First-principles data

With PBE, we obtain for NbMoN2 (P-3m1) (-2.4% (10-10) biaxial strain) a density of states within about 0.2 eV of the Fermi level of 0.392 states/eV per atom, a mean Fermi velocity of 5.800 10⁵ m/s, an energy relative to the unstrained cell of 26.00 meV/atom and a mean in-plane stress, positive in tension of -16.38 GPa. Calculations on Ti4AlCN4 (R3m) with PBE yield a density of states within about 0.2 eV of the Fermi level of 0.323 states/eV per atom. With PBE, we obtain for Ta3CN2 (Amm2) (+1.5% biaxial strain in the (010) plane, other dimensions held) (remark: doubtful: the average over energy may be far from the value at the Fermi level itself, and can even change the other way) a density of states within about 0.2 eV of the Fermi level of 0.221 states/eV per atom. Calculations on a freestanding sheet of FeBr2 with PBE (remark: doubtful) yield a density of states within about 0.2 eV of the Fermi level of 0.954 states/eV per atom. Calculations on A15 Ti3Ir with PBE yield a density of states within about 0.2 eV of the Fermi level of 1.395 states/eV per atom. With PBE, we obtain for white tin (Sn) (-3% (001) biaxial strain) a density of states within about 0.2 eV of the Fermi level of 0.466 states/eV per atom, a mean Fermi velocity of 12.35 10⁵ m/s, an energy relative to the unstrained cell of 17.67 meV/atom and a mean in-plane stress, positive in tension of -3.656 GPa. Calculations on WMoN2 (Pmm2) (-0.5% (010) biaxial strain) with PBE yield a density of states within about 0.2 eV of the Fermi level of 0.498 states/eV per atom, a mean Fermi velocity of 5.742 10⁵ m/s, an energy relative to the unstrained cell of 1.008 meV/atom and a mean in-plane stress, positive in tension of -3.219 GPa. With PBEsol, we obtain for CoPtSi2 (P4/mmm) a density of states within about 0.2 eV of the Fermi level of 0.605 states/eV per atom and a mean Fermi velocity of 5.054 10⁵ m/s.